| Formula | Symmetry | Theory | Result |
|---|---|---|---|
| tetragonal CoRh2Mo | #139 | PET-OMat-S (machine-learned potential) | elastic modulus C44 156.4 GPa; Poisson's ratio from the Hill-averaged bulk and shear moduli 0.263; longitudinal wave velocity of the polycrystalline aggregate 5.910 km/s; shear sound speed (polycrystalline) 3.353 km/s; elastic-constant Debye temperature TD 464.5 K |
| trigonal NiAl8MoTiTa | #156 | PET-OMat-S (machine-learned potential) | elastic modulus C44 59.85 GPa; Γ-point frequency of the computational cell's topmost phonon branch 546.5 cm^-1; energy relative to the composition-weighted average of Ta2MoAl8Ni and Ti2MoAl8Ni in their P3m1 forms -5.698 meV atom⁻¹; Poisson's ratio from the Hill-averaged bulk and shear moduli 0.259; longitudinal wave velocity of the polycrystalline aggregate 6.435 km/s; shear sound speed (polycrystalline) 3.669 km/s |